gaseous TeH(OtBu), name: (tert-butoxo)hydridotellurium
functional: ωB97X-D3(BJ)
Hirshfeld charge on Te: 0.16 e
Hirshfeld atomic charge of the terminal H on the Te centre: -0.01 e
net charge on the t-BuO group from Hirshfeld population analysis: -0.15 e

gaseous TeH(NHtBu)⁻, doublet, in loosely held pieces, anion of: (tert-butylamido)hydridotellurium
functional: ωB97X-D3(BJ)
Hirshfeld charge on Te: -0.73 e
Hirshfeld spin population on the Te atom: 0.00